DFT results

compound  symmetry  system  functional  remark  result
the reaction NiCl2* → NiCl* + Cl* on Ni/Si-terminated NiSi(111) precovered with 6.9 Cl per nm²  -  1.16 nm² cell  harmonic transition-state theory on RPBE//rev-vdW-DF2  the saddle has no imaginary mode on a rigid slab; the layer rearranges into a higher form than its reference, and a lower one may exist  log₁₀ of the reaction probability per gas-surface collision at 300 °C, without blocking by the layer -4.1
amorphous mixed oxide of indium, gallium and zinc in the atomic proportions 1:2:1  -  O atom (of a hydroxyl; neighbours Ga at 1.93 Å (which has 5 O), Ga at 1.94 Å (4 O); H at 0.970 Å; 0.97 Å from the defect) at interstitial H (charge +1; as a hydroxyl; nearest metals Ga at 2.5 Å, Ga at 2.5 Å, Zn at 2.9 Å, In at 3.0 Å and In at 3.9 Å)  LAK with a full core hole on r²SCAN geometries  such values missed their lab check; a learned potential made the glass  O K-edge absorption onset shift relative to the same atom without the defect 1.61 eV; centre-of-gravity shift of the O K-edge absorption spectrum with respect to the same atom in the defect-free cell 0.84 eV
carbon dangling bond (C on a top-layer Si site, with three C neighbors) near the interface between SiO2 and the polar faces of 4H-SiC (model 4)  -  0.9 Å into the 4H-SiC from interface 1, the Si face, (0001), of 4H-SiC against SiO2, total charge 0, reaction: C-H + NH3 → C-NH2 + H2  RPBE + transition-state theory with a kT/h prefactor  one path at one site in one model; the bonds that change differ from those named; not checked against measurements  base-10 logarithm of the zero-point-corrected forward rate in s⁻¹ at 125 °C -34.0; base-10 logarithm of the zero-point-corrected forward rate in s⁻¹ at 400 °C -14.6; log10 k_−1 (k_−1 in s⁻¹, reverse step, ZPE-corrected) at 125 °C -23.8; log10 k_−1 (k_−1 in s⁻¹, reverse step, ZPE-corrected) at 400 °C -8.6
antipolar orthorhombic (Pbca) ZrO2 with Mg on 6.25% of the cation sites and compensating vacancies on 3.12% of the O sites  -  clamped to the polar phase's (001) plane at -2% biaxial strain, in its own lowest orientation, one quasi-random Zr30Mg2O62 cell  r²SCAN+rVV10  -  volume/cation 33.39 Å³; mean in-plane stress (tensile positive) -1.5 GPa
SiOₓ (amorphous, x = 1.5, cell formula Si44O66)  -  one NH3 molecule, at rest in the deepest energy well of a single cell, centered 2.2 Å from the closest atom of the undisturbed matrix, with a closest contact of 1.96 Å between N and Si  r²SCAN+rVV10  the glass is a bond-switching model  ω_harm of the guest (7th highest mode, fixed host) 850 cm^-1; ω_harm of the guest (8th highest mode, fixed host) 780 cm^-1; ω_harm of the guest (9th highest mode, fixed host) 450 cm^-1; ω_harm of the guest (10th highest mode, fixed host) 280 cm^-1; ω_harm of the guest (11th highest mode, fixed host) 250 cm^-1; ω_harm of the guest (12th highest mode, fixed host) 220 cm^-1
amorphous In-Ga oxide (In:Ga = 1:2)  -  O atom (bonded to 2 In and 2 Ga; 2.77 Å from the defect) at interstitial H (charge -1; as H on metal; nearest metals Ga at 1.5 Å, Ga at 1.9 Å, Ga at 2.8 Å, In at 3.0 Å and Ga at 3.1 Å)  r2SCAN meta-GGA  not checked against measurements; a learned potential made the glass; usually not the lowest form at this charge; without the cell's charged background, about 0.2 eV higher per unit of positive charge; with the core hole its sign may differ  O 1s binding energy shift without final-state effects, relative to the O average in the defect-free film 0.59 eV; initial-state oxygen 1s core-electron binding energy minus that of the same atom without the defect -0.05 eV
bare TiN(100)  -  C atom (bonded to O and Ru, and to Ti of the surface; one of 2 alike) of intact adsorbed RuCpEt(CO)2, coverage 0.86 per nm²  PBEsol ΔSCF on r²SCAN+rVV10 geometries  not checked against measurements  core-level C 1s binding-energy shift (relative to C bonded to O and Ru in gaseous RuCpEt(CO)2, after adding the adsorbate-free surface's work function) -4.27 eV
the gas-phase dissociative ionization e⁻ + Hf(allyl)(NMe2)3 → Hf(allyl)(NMe2)2⁺ + NMe2 + 2 e⁻  -  -  B2GP-PLYP-D3(BJ)//ωB97X-D3(BJ)  not checked against measurements  E_th (thermochemical, 0 K) 8.97 eV
cristobalite-like germanium(IV) selenide  I-42d, no. 122  Se-site I (I(Se))  DD-RSH-CAM  a charge may not be stable; this method missed its lab check  E(−/3−) - E_VBM 2.81 eV; E_CBM - E(−/3−) 0.04 eV
structural model 3 of SiO2 on (001)-oriented Si  -  Si dangling bond (backed by three Si, a centre of the Pb family) with added SH (charge 0; 0.3 Å into the amorphous SiO2 from the interface; nearest its centre are S at 0.8 Å, H at 1.2 Å and Si at 1.5 Å) in a stack  PBEsol on HSE06 geometries  atoms' shifts narrowly missed their lab check; one small model of the interface  defect-induced ΔE_B(Si 2p) (initial state, one atom 4.1 Å from the defect center, lower of 2 distinct values there) -0.02 eV; defect-induced initial-state Si 2p binding-energy shift for one atom 4.1 Å from the defect center (higher-valued of 2 site types at that distance) 0.04 eV; initial-state contribution to the defect-induced O 1s binding-energy shift of an atom 4.1 Å from the defect's center 0.05 eV; initial-state contribution to the defect-induced O 1s binding-energy shift of an atom 4.2 Å from the defect's center 0.03 eV; initial-state contribution to the defect-induced O 1s binding-energy shift of an atom 4.3 Å from the defect's center 0.01 eV; initial-state contribution to the defect-induced Si 2p binding-energy shift of an atom 4.6 Å from the defect's center 0.03 eV
a 5-atom Mn cluster on bare RuAl(110)  -  lowest form found, unreacted with the surface  DFT (PBEsol)  the same calculation in r2SCAN+rVV10 missed its lab check; a larger cell may hold a lower, longer shape  energy required to detach a single atom from the cluster onto the bare surface as an isolated adatom 0.55 eV
SiH3(NMe2) on the adsorbate-free Ag(111) surface  -  molecular adsorbate, areal density 0.87 nm⁻²  r²SCAN+rVV10  -  shortest bond from adsorbate N to surface Ag 2.57 Å; largest adsorption-induced change in Si-N bond length 0.035 Å; largest adsorption-induced change in C-N bond length 0.018 Å